Calculated properties

zirconium monotelluride (ZrTe) (No. 225) was studied in MACE-MPA-0 (machine-learned potential), where its enthalpy of formation equals -0.52 eV per atom.